DFT (PBEsol) gives CrTiCN (space group R3m) (-3% biaxial strain in the (0001) plane) an out-of-plane strain ε⊥ for the (0001) orientation of 1.837 %. DFT (PBEsol) predicts that B1 CsCl (+2% biaxial strain in the (001) plane, other dimensions held) has a ΔE vs. the undeformed cell of 3.254 meV atom⁻¹ and a half-trace of the in-plane stress tensor (compression negative) of 0.670 GPa. DFT (PBEsol) gives barium strontium zirconium oxide (BaSrZr2O6) (space group Amm2) (+2% biaxial strain in the (001) plane) a longest O–neighbour distance in the first coordination sphere of 2.151 Å and an out-of-plane strain ε⊥ for the (001) orientation of -1.494 %. DFT (PBEsol) predicts that barium hafnium zirconium oxide (Ba3HfZrO7) (space group I4mm) has a calculated band gap of 3.21 eV. DFT (PBE) predicts that intermetallic FeIr2Sn3 (space group Cmmm) has a N(E) within ~0.2 eV of EF of 0.869 states/eV per atom, a DOS spin polarization near EF of -35.35 % and a max. atomic spin moment ms of 2.331 μB. DFT (PBEsol) predicts that Ce2GaSb4As (space group I4mm) has a volume of 23.6 Å3/atom. SCAN gives PbHgSeTe (space group P4/mmm) a N(E) within ~0.2 eV of EF of 0.272 states/eV per atom and an avg. Fermi velocity vF of 6.832 10⁵ m/s. PET-OMAD-S (machine-learned potential) predicts that indium gallium aluminum nitride (InGaAlN3) (space group Cc) (+2.4% biaxial strain in the (100) plane) has a ΔE vs. the undeformed cell of 13.59 meV atom⁻¹ and a half-trace of the in-plane stress tensor (compression negative) of 7.338 GPa.